First-principles data

PBEsol ΔSCF on r²SCAN+rVV10 geometries predicts that a Mg atom (bonded to 5 C, and to 2 O of the surface) of intact adsorbed MgCp2 on hydroxylated monoclinic ZrO2(-111), with 4.5 bridging OH per nm² (coverage 0.75 per nm²) (remark: not checked against measurements; partly dissociated, with a bond stretched by over 18%; a bond of the surface opens) has a chemical shift of the Mg 2p3/2 binding energy relative to Mg bonded to 10 C in gaseous MgCp2 of -1.85 eV. r²SCAN ΔSCF on r²SCAN+rVV10 geometries gives a Mg atom (in C5H5Mg; bonded to 5 C, and to 3 O of the surface) of the adsorbed product of the step O-H* + MgCp2 → O-Mg(C5H5)* + CpH on hydroxylated monoclinic HfO2(-111), with 2.3 terminal OH, 2.3 bridging OH and 2.3 H2O per nm² (coverage 0.76 per nm²) (remark: not checked against measurements; the product may have lower forms) a chemical shift of the Mg 2p3/2 binding energy relative to Mg bonded to 10 C in gaseous MgCp2 of -1.70 eV, an initial-state part of the Mg 2p3/2 shift (relative to Mg bonded to 10 C in gaseous MgCp2) of -0.89 eV and a final-state (screening) part of the Mg 2p3/2 shift (relative to Mg bonded to 10 C in gaseous MgCp2) of -0.81 eV. PBEsol ΔSCF on r²SCAN+rVV10 geometries gives a surface Mg atom (bonded to 5 O, and to F of the adsorbate; 1.1 Å below the adsorbate-free surface's top heavy atom; one of 3 alike) beside reacted CF2 (split into CHFO (with OH from the slab, with no bond to the surface) and F (on Mg)) on hydroxyl-covered MgO(111) bearing 13.1 bridge-bonded OH per nm² (coverage = 1.09/nm2) (remark: its lab check passed, but had no case like this; other products may be lower) a ΔBE(Mg 2p3/2) vs. the substrate peak of 0.38 eV.